First-principles data

transition-state theory on r2SCAN+rVV10 predicts that the reaction P=O + NH3 → P(NH2)-OH of one molecule with one P=O bond in phosphosilicate glass (P/Si molar ratio 0.125, simulated as Si<sub>32</sub>P<sub>4</sub>O<sub>74</sub>) (for one 1.45 Å P=O bond chosen for a low-energy transition state, attacked P bonded to 4 O, double-bonded O to 1 P) (remark: not checked against measurements; the glass is a bond-switching model; other bonds change too; no tunnelling or back reaction) has a log10 of the reaction rate per bond in s⁻¹ at 400 °C, in equilibrium with the gas at 1 bar of -3.4 and a log10 of the reaction rate per bond in s⁻¹ at 900 °C, in equilibrium with the gas at 1 bar of 0.3.

transition-state theory on r2SCAN+rVV10 gives the reaction Al-O + NH3 → Al-NH2 + H-O of one molecule with one Al-O bond in Al<sub>2</sub>O<sub>3</sub> glass (one typical bond, r = 1.77 Å, θ(Al–O–Al) = 115°/118° to it, nearest neighbors of attacked Al: 4 O, of leaving O: 3 Al) (remark: not checked against measurements; a learned potential made the glass; other bonds change too; the search is unsure in glasses with a metal; rough, as the saddle's unstable mode wasn't resolved; the attacked bond doesn't fully break; a higher saddle may lie on the way; no tunnelling or back reaction) a log10 of the reaction rate per bond in s⁻¹ at 400 °C, in equilibrium with the gas at 1 bar of -14.9 and a log10 of the reaction rate per bond in s⁻¹ at 900 °C, in equilibrium with the gas at 1 bar of -6.7.

transition-state theory on r2SCAN+rVV10 predicts that the reaction Ti-O + H2 → Ti-H + H-O of one molecule with one Ti-O bond in TiO<sub>2</sub> glass (at one representative 2.22 Å Ti–O bond, attacked Ti coordinated by 6 O, leaving O by 4 Ti at 101°, 109° and 141° to that bond) (remark: not checked against measurements; a learned potential made the glass; other bonds change too; the search is unsure in glasses with a metal; reducing the cations instead may be far more favourable; includes a lasting rearrangement of the glass; no tunnelling or back reaction) has a log10 of the reaction rate per bond in s⁻¹ at 400 °C, in equilibrium with the gas at 1 bar of -9.3 and a log10 of the reaction rate per bond in s⁻¹ at 900 °C, in equilibrium with the gas at 1 bar of -2.7.

transition-state theory on r2SCAN+rVV10 gives the reaction Zr-O + NH3 → Zr-NH2 + H-O of one molecule with one Zr-O bond in ZrO<sub>2</sub> glass (one scissile bond of 2.03 Å selected for a low-lying transition state, with 7 O around the target Zr and 3 Zr around the leaving O, whose other bonds are at 106° and 110° to it) (remark: not checked against measurements; a learned potential made the glass; other bonds change too; may be several orders of magnitude too high; the search is unsure in glasses with a metal; the attacked bond doesn't fully break; no tunnelling or back reaction) a log10 of the reaction rate per bond in s⁻¹ at 25 °C, in equilibrium with the gas at 1 bar of 1.3.

transition-state theory on r2SCAN+rVV10 predicts that the reaction Si-O + H2O → Si-OH + H-O of one molecule with one Si-O bond in MgSiO<sub>3</sub> glass (local environment of one typical 1.61 Å bond: 4 O around the attacked Si, 1 Si and 3 Mg around the departing O, with angles of 82°, 99° and 113° to the bond at the latter) (remark: not checked against measurements; a learned potential made the glass; other bonds change too; the search is unsure in glasses with a metal; the attacked bond doesn't fully break; no tunnelling or back reaction) has a log10 of the reaction rate per bond in s⁻¹ at 400 °C, in equilibrium with the gas at 1 bar of -6.2 and a log10 of the reaction rate per bond in s⁻¹ at 900 °C, in equilibrium with the gas at 1 bar of -1.5.

transition-state theory on r2SCAN+rVV10 gives the reaction B-N + NH3 → B-NH2 + H-N of one molecule with one B-N bond in amorphous sp²-BN (one typical bond, r = 1.47 Å, θ(B–N–B) = 110°/122° to it, nearest neighbors of attacked B: 3 N, of leaving N: 3 B) (remark: not checked against measurements; the glass is a bond-switching model; other bonds change too; may be several orders of magnitude too high; the attacked bond doesn't fully break; no tunnelling or back reaction) a log10 of the reaction rate per bond in s⁻¹ at 25 °C, in equilibrium with the gas at 1 bar of -22.3.

transition-state theory on r2SCAN+rVV10 gives the reaction Si-O + NH3 → Si-NH2 + H-O of one molecule with one Si-O bond in amorphous organosilicate dielectric (SiCOH) averaging 0.33 methyl groups per silicon atom (simulated as Si<sub>30</sub>C<sub>10</sub>O<sub>55</sub>H<sub>30</sub>) (one bond selected for low E<sub>TS</sub>, r = 1.62 Å, CN(attacked Si) = 4 O, CN(leaving O) = 2 Si, θ(Si–O–Si) = 122°) (remark: not checked against measurements; the glass is a bond-switching model; may be several orders of magnitude too high; no tunnelling or back reaction) a log10 of the reaction rate per bond in s⁻¹ at 25 °C, in equilibrium with the gas at 1 bar of -7.4.

transition-state theory on r2SCAN+rVV10 gives the reaction Ta-O + NH3 → Ta-NH2 + H-O of one molecule with one Ta-O bond in Ta<sub>2</sub>O<sub>5</sub> glass (at a typical Ta–O–Ta linkage of 167°, breaking bond 2.02 Å, target Ta bonded to 6 O, leaving O to 2 Ta) (remark: not checked against measurements; a learned potential made the glass; other bonds change too; the search is unsure in glasses with a metal; rough, as the saddle's unstable mode wasn't resolved; the attacked bond doesn't fully break; a higher saddle may lie on the way; no tunnelling or back reaction) a log10 of the reaction rate per bond in s⁻¹ at 400 °C, in equilibrium with the gas at 1 bar of -8.9 and a log10 of the reaction rate per bond in s⁻¹ at 900 °C, in equilibrium with the gas at 1 bar of -3.1.

transition-state theory on r2SCAN+rVV10 predicts that the reaction Si-N + HF → Si-F + H-N of one molecule with one Si-N bond in Hf<sub>2</sub>Si<sub>2</sub>O<sub>5</sub>N<sub>2</sub> glass (N bound to 3 Si is displaced from Si with 2 O and 2 N ligands, at a single representative 1.7 Å bond forming Si–N–Si angles of 122° and 123°) (remark: not checked against measurements; a learned potential made the glass; other bonds change too; the search is unsure in glasses with a metal; the attacked bond doesn't fully break; a higher saddle may lie on the way; no tunnelling or back reaction) has a log10 of the reaction rate per bond in s⁻¹ at 400 °C, in equilibrium with the gas at 1 bar of -1.7 and a log10 of the reaction rate per bond in s⁻¹ at 900 °C, in equilibrium with the gas at 1 bar of 1.4.

transition-state theory on r2SCAN+rVV10 predicts that the reaction Si-O + H2O → Si-OH + H-O of one molecule with one Si-O bond in amorphous CaMgSi2O6 (at one 1.68 Å bond picked as typical, with the attacked Si bonded to 4 O, and the leaving O to 2 Si and 1 Ca at angles of 89° and 124° to the bond) (remark: not checked against measurements; a learned potential made the glass; other bonds change too; may be several orders of magnitude too high; the search is unsure in glasses with a metal; includes a lasting rearrangement of the glass; no tunnelling or back reaction) has a log10 of the reaction rate per bond in s⁻¹ at 25 °C, in equilibrium with the gas at 1 bar of -18.6.

transition-state theory on r2SCAN+rVV10 predicts that the reaction Si-O + H2O → Si-OH + H-O of one molecule with one Si-O bond in Zn<sub>2</sub>SiO<sub>4</sub> glass (scission of one typical 1.65 Å bond, first shell of attacked Si: 4 O, of departing O: 1 Si + 2 Zn, O-centered angles involving this bond 117° and 134°) (remark: not checked against measurements; a learned potential made the glass; other bonds change too; the search is unsure in glasses with a metal; the highest of 2 saddles; rough, as the saddle's unstable mode wasn't resolved; no tunnelling or back reaction) has a log10 of the reaction rate per bond in s⁻¹ at 400 °C, in equilibrium with the gas at 1 bar of -7.2 and a log10 of the reaction rate per bond in s⁻¹ at 900 °C, in equilibrium with the gas at 1 bar of -2.1.

transition-state theory on r2SCAN+rVV10 gives the reaction Si-N + H2S → Si-SH + H-N of one molecule with one Si-N bond in Si<sub>3</sub>N<sub>4</sub> glass (one typical bond, r = 1.81 Å, θ(Si–N–Si) = 114°/125° to it, nearest neighbors of attacked Si: 4 N, of leaving N: 3 Si) (remark: not checked against measurements; a learned potential made the glass; other bonds change too; the highest of 2 saddles; a higher saddle may lie on the way; no tunnelling or back reaction) a log10 of the reaction rate per bond in s⁻¹ at 400 °C, in equilibrium with the gas at 1 bar of -34.2 and a log10 of the reaction rate per bond in s⁻¹ at 900 °C, in equilibrium with the gas at 1 bar of -18.0.

transition-state theory on r2SCAN+rVV10 predicts that the reaction Ti-O + H2O → Ti-OH + H-O of one molecule with one Ti-O bond in SrTiO<sub>3</sub> glass (local environment of one typical 1.87 Å bond: 4 O around the attacked Ti, 2 Ti and 2 Sr around the departing O, with angles of 89°, 91° and 136° to the bond at the latter) (remark: not checked against measurements; a learned potential made the glass; other bonds change too; may be several orders of magnitude too high; the search is unsure in glasses with a metal; rough, as the saddle's unstable mode wasn't resolved; leaves out any barrier to the bond's final parting; a higher saddle may lie on the way; no tunnelling or back reaction) has a log10 of the reaction rate per bond in s⁻¹ at 25 °C, in equilibrium with the gas at 1 bar of -2.0.

transition-state theory on r2SCAN+rVV10 predicts that the reaction Si-Si + H2 → Si-H + H-Si of one molecule with one Si-Si bond in H<sub>12</sub>Si<sub>108</sub> model of a-Si:H with 10% H (one scissile bond of 2.34 Å, chosen for a low-energy TS, Si under attack linked to 4 Si, leaving-group Si linked to 4 Si at 93°, 104° and 139° to the scissile bond) (remark: not checked against measurements; a learned potential made the glass; other bonds change too; some cells of the glass have a lower form; the highest of 3 saddles; rough, as the saddle's unstable mode wasn't resolved; no tunnelling or back reaction) has a log10 of the reaction rate per bond in s⁻¹ at 400 °C, in equilibrium with the gas at 1 bar of 0.3 and a log10 of the reaction rate per bond in s⁻¹ at 900 °C, in equilibrium with the gas at 1 bar of 3.1.

transition-state theory on r2SCAN+rVV10 predicts that the reaction Si-O + HCl → Si-Cl + H-O of one molecule with one Si-O bond in amorphous SiO2 with one OH group to six Si (modelled as Si36O75H6) (at one 1.64 Å bond picked as typical, with the attacked Si bonded to 4 O, and the leaving O to 2 Si at an angle of 132° to the bond) (remark: not checked against measurements; the glass is a bond-switching model; the highest of 2 saddles; includes a lasting rearrangement of the glass; no tunnelling or back reaction) has a log10 of the reaction rate per bond in s⁻¹ at 400 °C, in equilibrium with the gas at 1 bar of -7.1 and a log10 of the reaction rate per bond in s⁻¹ at 900 °C, in equilibrium with the gas at 1 bar of -1.7.

transition-state theory on r2SCAN+rVV10 predicts that the reaction Si-O + H2O → Si-OH + H-O of one molecule with one Si-O bond in La<sub>2</sub>Si<sub>2</sub>O<sub>7</sub> glass (attack on Si with 4 O ligands, at one bond of length 1.61 Å selected for a low TS, leaving O attached to 1 Si and 2 La at 115° and 144° relative to the bond) (remark: not checked against measurements; a learned potential made the glass; other bonds change too; may be several orders of magnitude too high; the search is unsure in glasses with a metal; the highest of 2 saddles; the attacked bond doesn't fully break; no tunnelling or back reaction) has a log10 of the reaction rate per bond in s⁻¹ at 25 °C, in equilibrium with the gas at 1 bar of 3.7.

transition-state theory on r2SCAN+rVV10 gives the reaction Al-O + H2O → Al-OH + H-O of one molecule with one Al-O bond in Al<sub>2</sub>SiO<sub>5</sub> glass (at one representative 1.87 Å Al–O bond, attacked Al coordinated by 5 O, leaving O by 4 Al at 84°, 123° and 138° to that bond) (remark: not checked against measurements; a learned potential made the glass; other bonds change too; may be several orders of magnitude too high; the search is unsure in glasses with a metal; the highest of 2 saddles; no tunnelling or back reaction) a log10 of the reaction rate per bond in s⁻¹ at 25 °C, in equilibrium with the gas at 1 bar of -24.9.

transition-state theory on r2SCAN+rVV10 gives the reaction Si-O + H2O → Si-OH + H-O of one molecule with one Si-O bond in hydrogen-free a-SiOC containing 9 at.% carbon (Si<sub>42</sub>C<sub>10</sub>O<sub>64</sub> cell) (site selected as typical, Si–O distance 1.63 Å, first shell of 3 O and 1 C for the attacked Si and 2 Si for the leaving O, Si–O–Si = 139°) (remark: not checked against measurements; the glass is a bond-switching model; other bonds change too; the highest of 3 saddles; rough, as the saddle's unstable mode wasn't resolved; no tunnelling or back reaction) a log10 of the reaction rate per bond in s⁻¹ at 400 °C, in equilibrium with the gas at 1 bar of -10.7 and a log10 of the reaction rate per bond in s⁻¹ at 900 °C, in equilibrium with the gas at 1 bar of -4.2.

transition-state theory on r2SCAN+rVV10 predicts that the reaction B-C + NH3 → B-NH2 + H-C of one molecule with one B-C bond in SiBCN glass (H atomic fraction 8%, model stoichiometry Si<sub>28</sub>B<sub>24</sub>N<sub>54</sub>C<sub>8</sub>H<sub>10</sub>) (for cleavage of one typical 1.62 Å bond between the attacked B center with 2 N and 1 C ligands and a leaving C shared by 3 B and 1 Si at 104, 113 and 133 degrees to that bond) (remark: not checked against measurements; the glass is a bond-switching model; other bonds change too; this glass's gap and easiest reactions may be those of defects; no tunnelling or back reaction) has a log10 of the reaction rate per bond in s⁻¹ at 400 °C, in equilibrium with the gas at 1 bar of -10.6 and a log10 of the reaction rate per bond in s⁻¹ at 900 °C, in equilibrium with the gas at 1 bar of -4.0.

transition-state theory on r2SCAN+rVV10 gives the reaction P-O + H2O → P-OH + H-O of one molecule with one P-O bond in BPSG with an atomic ratio B:P:Si = 3:2:14 (modeled as Si<sub>28</sub>B<sub>6</sub>P<sub>4</sub>O<sub>75</sub>) (one typical scissile bond of 1.57 Å, first coordination shell of the attacked P: 4 O, of the leaving O: 1 P and 1 Si subtending 127°) (remark: not checked against measurements; the glass is a bond-switching model; other bonds change too; the highest of 3 saddles; the H passes by way of another atom; rough, as the saddle's unstable mode wasn't resolved; a higher saddle may lie on the way; no tunnelling or back reaction) a log10 of the reaction rate per bond in s⁻¹ at 400 °C, in equilibrium with the gas at 1 bar of -5.1 and a log10 of the reaction rate per bond in s⁻¹ at 900 °C, in equilibrium with the gas at 1 bar of -0.9.

transition-state theory on r2SCAN+rVV10 predicts that the reaction Si-N + H2S → Si-SH + H-N of one molecule with one Si-N bond in Si<sub>44</sub>N<sub>62</sub>H<sub>26</sub> model of a-SiN:H with 20% hydrogen content (at one 1.79 Å bond picked for a low transition state, for a low product and as typical, with the attacked Si bonded to 1 H and 3 N, and the leaving N to 1 H and 2 Si at angles of 109° and 136° to the bond) (remark: not checked against measurements; the glass is a bond-switching model; includes a lasting rearrangement of the glass; no tunnelling or back reaction) has a log10 of the reaction rate per bond in s⁻¹ at 400 °C, in equilibrium with the gas at 1 bar of 3.4 and a log10 of the reaction rate per bond in s⁻¹ at 900 °C, in equilibrium with the gas at 1 bar of 4.1.

transition-state theory on r2SCAN+rVV10 gives the reaction In-O + H2O → In-OH + H-O of one molecule with one In-O bond in amorphous In2O3 (at one 2.07 Å bond picked for a low transition state and for a low product, with the attacked In bonded to 5 O, and the leaving O to 3 In at angles of 90° and 143° to the bond) (remark: not checked against measurements; a learned potential made the glass; other bonds change too; may be several orders of magnitude too high; the search is unsure in glasses with a metal; rough, as the saddle's unstable mode wasn't resolved; the attacked bond doesn't fully break; a higher saddle may lie on the way; no tunnelling or back reaction) a log10 of the reaction rate per bond in s⁻¹ at 25 °C, in equilibrium with the gas at 1 bar of -0.1.

transition-state theory on r2SCAN+rVV10 gives the reaction Si-O + H2O → Si-OH + H-O of one molecule with one Si-O bond in ZrSiO<sub>4</sub> glass (scission of one typical 1.64 Å bond, first shell of attacked Si: 4 O, of departing O: 1 Si + 2 Zr, O-centered angles involving this bond 113° and 132°) (remark: not checked against measurements; a learned potential made the glass; other bonds change too; the search is unsure in glasses with a metal; the highest of 3 saddles; the H passes by way of another atom; a higher saddle may lie on the way; no tunnelling or back reaction) a log10 of the reaction rate per bond in s⁻¹ at 400 °C, in equilibrium with the gas at 1 bar of -3.5 and a log10 of the reaction rate per bond in s⁻¹ at 900 °C, in equilibrium with the gas at 1 bar of 0.1.

transition-state theory on r2SCAN+rVV10 predicts that the reaction Si-N + NH3 → Si-NH2 + H-N of one molecule with one Si-N bond in Si<sub>2</sub>N<sub>2</sub>O glass (one typical bond, r = 1.75 Å, θ(Si–N–Si) = 90°/151° to it, nearest neighbors of attacked Si: 4 N, of leaving N: 3 Si) (remark: not checked against measurements; a learned potential made the glass; other bonds change too; may be several orders of magnitude too high; the highest of 2 saddles; leaves out any barrier to the bond's final parting; no tunnelling or back reaction) has a log10 of the reaction rate per bond in s⁻¹ at 25 °C, in equilibrium with the gas at 1 bar of -45.7.

transition-state theory on r2SCAN+rVV10 gives the reaction Na-O + H2O → Na-OH + H-O of one molecule with one Na-O bond in Na<sub>2</sub>Si<sub>2</sub>O<sub>5</sub> glass (at a representative 2.2 Å Na–O bond, with the attacked Na coordinated by 6 O, and the leaving O by 1 Si and 3 Na at 93°, 103° and 124° to that bond) (remark: not checked against measurements; a learned potential made the glass; other bonds change too; may be several orders of magnitude too high; the search is unsure in glasses with a metal; the attacked bond doesn't fully break; no tunnelling or back reaction) a log10 of the reaction rate per bond in s⁻¹ at 25 °C, in equilibrium with the gas at 1 bar of -6.8.

transition-state theory on r2SCAN+rVV10 gives the reaction Ga-O + H2O → Ga-OH + H-O of one molecule with one Ga-O bond in Ga<sub>2</sub>O<sub>3</sub> glass (one typical bond, r = 1.84 Å, θ(Ga–O–Ga) = 99°/129° to it, nearest neighbors of attacked Ga: 5 O, of leaving O: 3 Ga) (remark: not checked against measurements; a learned potential made the glass; other bonds change too; the search is unsure in glasses with a metal; the attacked bond doesn't fully break; no tunnelling or back reaction) a log10 of the reaction rate per bond in s⁻¹ at 400 °C, in equilibrium with the gas at 1 bar of -2.5 and a log10 of the reaction rate per bond in s⁻¹ at 900 °C, in equilibrium with the gas at 1 bar of 0.8.

transition-state theory on r2SCAN+rVV10 predicts that the reaction Si-O + NH3 → Si-NH2 + H-O of one molecule with one Si-O bond in amorphous SiO2 (at one 1.61 Å bond picked as typical, with the attacked Si bonded to 4 O, and the leaving O to 2 Si at an angle of 158° to the bond) (remark: not checked against measurements; a learned potential made the glass; other bonds change too; no tunnelling or back reaction) has a log10 of the reaction rate per bond in s⁻¹ at 400 °C, in equilibrium with the gas at 1 bar of -8.1 and a log10 of the reaction rate per bond in s⁻¹ at 900 °C, in equilibrium with the gas at 1 bar of -2.4.

transition-state theory on r2SCAN+rVV10 predicts that the reaction Si-N + NH3 → Si-NH2 + H-N of one molecule with one Si-N bond in amorphous Si4O5N2 (at one 1.71 Å bond picked as typical, with the attacked Si bonded to 1 O and 3 N, and the leaving N to 3 Si at angles of 113° and 119° to the bond) (remark: not checked against measurements; a learned potential made the glass; other bonds change too; may be several orders of magnitude too high; the attacked bond doesn't fully break; no tunnelling or back reaction) has a log10 of the reaction rate per bond in s⁻¹ at 25 °C, in equilibrium with the gas at 1 bar of -29.0.

transition-state theory on r2SCAN+rVV10 predicts that the reaction Al-O + H2O → Al-OH + H-O of one molecule with one Al-O bond in Al<sub>3</sub>O<sub>3</sub>N glass (cleavage of one 1.85 Å bond selected for a low-lying TS, attacked Al coordinated to 4 O and 1 N, departing O to 3 Al at 132° and 139° relative to the cleaved bond) (remark: not checked against measurements; a learned potential made the glass; other bonds change too; may be several orders of magnitude too high; the search is unsure in glasses with a metal; rough, as the saddle's unstable mode wasn't resolved; a higher saddle may lie on the way; no tunnelling or back reaction) has a log10 of the reaction rate per bond in s⁻¹ at 25 °C, in equilibrium with the gas at 1 bar of 3.8.

transition-state theory on r2SCAN+rVV10 predicts that the reaction Zr-O + H2O → Zr-OH + H-O of one molecule with one Zr-O bond in Zr<sub>2</sub>Al<sub>2</sub>O<sub>7</sub> glass (one typical bond, r = 2.06 Å, θ(Zr–O–Zr) = 111°/121° to it, nearest neighbors of attacked Zr: 8 O, of leaving O: 3 Zr) (remark: not checked against measurements; a learned potential made the glass; other bonds change too; may be several orders of magnitude too high; the search is unsure in glasses with a metal; the highest of 2 saddles; rough, as the saddle's unstable mode wasn't resolved; the attacked bond doesn't fully break; a higher saddle may lie on the way; no tunnelling or back reaction) has a log10 of the reaction rate per bond in s⁻¹ at 25 °C, in equilibrium with the gas at 1 bar of -28.9.

transition-state theory on r2SCAN+rVV10 predicts that the reaction Hf-O + H2O → Hf-OH + H-O of one molecule with one Hf-O bond in amorphous HfSiO4 (at one 2.07 Å bond picked as typical, with the attacked Hf bonded to 6 O, and the leaving O to 3 Hf at angles of 98° and 138° to the bond) (remark: not checked against measurements; a learned potential made the glass; other bonds change too; the search is unsure in glasses with a metal; the attacked bond doesn't fully break; no tunnelling or back reaction) has a log10 of the reaction rate per bond in s⁻¹ at 400 °C, in equilibrium with the gas at 1 bar of 2.8 and a log10 of the reaction rate per bond in s⁻¹ at 900 °C, in equilibrium with the gas at 1 bar of 4.3.

transition-state theory on r2SCAN+rVV10 predicts that the reaction Si-C + H2O → Si-OH + H-C of one molecule with one Si-C bond in amorphous SiCN:H with a hydrogen content of 21 at.% (simulation cell Si<sub>46</sub>N<sub>32</sub>C<sub>26</sub>H<sub>28</sub>) (one representative site, d(Si–C) = 1.9 Å, attacked Si bound to 2 N + 2 C, leaving C to 2 H + 2 Si, ∠Si–C–X = 107°, 110°, 112°) (remark: not checked against measurements; the glass is a bond-switching model; other bonds change too; this glass's gap and easiest reactions may be those of defects; no tunnelling or back reaction) has a log10 of the reaction rate per bond in s⁻¹ at 400 °C, in equilibrium with the gas at 1 bar of -12.8 and a log10 of the reaction rate per bond in s⁻¹ at 900 °C, in equilibrium with the gas at 1 bar of -5.3.